DFT results

Task: estimate the PET-OMAD-S (machine-learned potential) result for Ag1 Cu3 Te4 Ti1 [I222] (ε_biax = -2.4% in the (001) plane).
Answer: ΔE vs. the undeformed cell 6.098 meV/atom and average in-plane stress (tensile positive) -1.728 GPa

Task: estimate the GGA-PBEsol result for In4BAs3Sb2 [Cm] (+2% biaxial strain in the (001) plane, other dimensions held).
Answer: ΔE vs. the undeformed cell 8.179 meV/atom and average in-plane stress (tensile positive) 2.388 GPa

Task: estimate the r²SCAN result for Cu1 O4 Rb1 W1 [I-4] (ε_biax = -3% in the (001) plane).
Answer: ΔE vs. the undeformed cell 7.430 meV/atom and average in-plane stress (tensile positive) -2.056 GPa

Q: What does PET-OMat-S (machine-learned potential) give for cesium vanadium trichloride [P6_3/mmc] (ε_biax = +0.5% in the (0001) plane)?
A: The ΔE vs. the undeformed cell is 0.123 meV/atom and the average in-plane stress (tensile positive) is 0.134 GPa.

Q: What does PET-OMat-S+D3(BJ) (machine-learned potential) give for RuAl2 [Fddd] (+3.6% uniaxial strain along [010])?
A: The ΔE vs. the undeformed cell is 13.98 meV/atom and the uniaxial normal stress (compression negative) is 8.767 GPa.

Q: What does PET-OMat-S (machine-learned potential) give for C6 Ge6 Si3 Sn1 [Pm] (ε_biax = +1% in the (001) plane)?
A: The ΔE vs. the undeformed cell is 2.777 meV/atom and the average in-plane stress (tensile positive) is 3.082 GPa.

Q: What does SevenNet-0 (machine-learned potential) give for Fe4 Mg1 Ti1 [F-43m] (+0.5% strain applied along the [111] axis)?
A: The ΔE vs. the undeformed cell is 0.191 meV/atom and the uniaxial normal stress (compression negative) is 0.948 GPa.

Q: What does PET-MAD-S 1.6 (machine-learned potential) give for Ag5 Pt3 [Cmmm] (under +2.25% shear between [100] and [010])?
A: The ΔE vs. the undeformed cell is 1.451 meV/atom and the shear component of the stress tensor is 1.290 GPa.

Q: What does PET-OMat-S (machine-learned potential) give for Be1 Hg4 Se5 [I-4] (ε_biax = -1.6% in the (100) plane)?
A: The ΔE vs. the undeformed cell is 2.528 meV/atom and the average in-plane stress (tensile positive) is -0.938 GPa.

Q: What does PET-OMAD-S+D3(BJ) (machine-learned potential) give for F2 Ga1 O8 P2 Sr2 [P2_1/c] (ε_biax = +0.75% in the (001) plane)?
A: The ΔE vs. the undeformed cell is 0.657 meV/atom and the average in-plane stress (tensile positive) is 1.112 GPa.

Task: estimate the r²SCAN+rVV10 result for Hf1 S1 Se1 [P6_3mc] (+0.75% strain applied along the [1-100] axis).
Answer: ΔE vs. the undeformed cell 0.505 meV/atom and uniaxial normal stress (compression negative) 0.975 GPa

Task: estimate the PET-MAD-S 1.6 (machine-learned potential) result for Ba1 Pb3 [R-3m] (+2.25% strain applied along the [0001] axis).
Answer: ΔE vs. the undeformed cell 2.376 meV/atom and uniaxial normal stress (compression negative) 0.983 GPa

Task: estimate the PET-OMat-S (machine-learned potential) result for Mn6 S1 Te5 [R3] (+1.6% strain applied along the [11-20] axis) (remark: doubtful: it relaxed to a cell whose proportions differ from the given one's by over 8%).
Answer: ΔE vs. the undeformed cell 0.965 meV/atom and uniaxial normal stress (compression negative) 0.887 GPa

Task: estimate the MACE-MPA-0 (machine-learned potential) result for Al1 In1 O7 Zn4 [P6_3/mmc] (-2.4% strain along the [1-100] axis, no transverse cell relaxation).
Answer: ΔE vs. the undeformed cell 4.682 meV/atom and uniaxial normal stress (compression negative) -5.267 GPa

Task: estimate the r²SCAN result for Ge12 Pb1 Sn3 [P3m1] (+1% strain along the [11-20] axis, no transverse cell relaxation).
Answer: ΔE vs. the undeformed cell 0.652 meV/atom and uniaxial normal stress (compression negative) 1.036 GPa

Q: What does GGA-PBEsol give for As2 Ba2 Hg1 [Cmc2_1] (ε_biax = -0.8% in the (001) plane)?
A: The ΔE vs. the undeformed cell is 0.965 meV/atom and the average in-plane stress (tensile positive) is -0.579 GPa.

Task: estimate the PET-OMat-S (machine-learned potential) result for O6 Te1 W1 [P6/mmm] (ε_biax = -1.2% in the (11-20) plane).
Answer: ΔE vs. the undeformed cell 5.744 meV/atom and average in-plane stress (tensile positive) -5.117 GPa

Q: What does GGA-PBEsol give for stannite-type Cu2ZnGeTe4 (ε_biax = +1% in the (110) plane)?
A: The ΔE vs. the undeformed cell is 1.294 meV/atom and the average in-plane stress (tensile positive) is 0.971 GPa.

Q: What does PET-OMAD-S (machine-learned potential) give for C5 N1 Nb6 [P-31m] (ε_biax = -0.5% in the (0001) plane)?
A: The ΔE vs. the undeformed cell is 1.022 meV/atom and the average in-plane stress (tensile positive) is -3.046 GPa.

Task: estimate the PET-OMAD-S (machine-learned potential) result for gallium antimonide [Pa-3] (ε_biax = -0.8% in the (111) plane).
Answer: ΔE vs. the undeformed cell 0.935 meV/atom and average in-plane stress (tensile positive) -0.719 GPa

Q: What does MACE-MPA-0 (machine-learned potential) give for Mo1 Pd9 Ta2 [P4/mmm] (ε_biax = +1.2% in the (001) plane)?
A: The ΔE vs. the undeformed cell is 3.822 meV/atom and the average in-plane stress (tensile positive) is 3.171 GPa.

Task: estimate the PET-OMat-S (machine-learned potential) result for In3Sb2As [I4/mmm] (+1.6% uniaxial strain along [110]).
Answer: ΔE vs. the undeformed cell 1.918 meV/atom and uniaxial normal stress (compression negative) 1.371 GPa

Task: estimate the r²SCAN result for FeSi-type chromium monogermanide (+0.75% strain applied along the [111] axis) (remark: doubtful).
Answer: ΔE vs. the undeformed cell 0.404 meV/atom and uniaxial normal stress (compression negative) 1.419 GPa

Q: What does r²SCAN give for Al3 Ir2 Ru1 Sc3 [P-62m] (-1.2% strain applied along the [0001] axis)?
A: The ΔE vs. the undeformed cell is 0.868 meV/atom and the uniaxial normal stress (compression negative) is -1.302 GPa.